Computed values

When the reaction AlBr* → Al* + Br* on Mo(111) is calculated with optB88-vdW//rev-vdW-DF2 (remark: this method puts whole depositions too far uphill), the reaction energy E_rxn, non-interacting separate adsorbates is -0.49 eV.